Simulation summary

hexagonal La2O2S in P-3m1, (10-11) facet, 6.2 Å thick layer; r²SCAN; ionization energy 4.99 eV